First-principles data

## H at an interstitial site near the interface between (001)-oriented bixbyite In₂O₃ and an amorphous Al₂O₃ overlayer, 1.3 Å into the bixbyite In2O3 from interface 2, bonded to 1 O at charge +1, bonded to 1 In at charge -1
TASK results
remark: one site in one model; shallow levels aren't counted
energetically favored defect charge across the full bandgap of bixbyite In₂O₃: 1 e